DFT results

Q: What does GGA-PBEsol give for a (11-20)-oriented Na1 Rh1 S2 surface (P-3m1) (10.8 Å thick layer)?
A: The VBM depth below vacuum is 4.58 eV.

Task: estimate the HSE result for Zn substituting for Ge in Ge2N2O (Cm) (1 in 12).
Answer: a-axis lattice constant 5.816 Å, b 9.451 Å, lattice constant c 5.171 Å, average of the 4 shortest interatomic distances from the doping site 1.959 Å and relative change in volume per atom 2.279 %